DFT results

TiFeIrGa (F-43m), (110) surface, 6.3 Å film / MACE-MPA-0 (machine-learned potential) / E_surf: 1.9 J m⁻²
K2CaSn2S4 (C2/m), (100) surface, 19.5 Å film / HSE06 / E_surf: 0.3 J m⁻²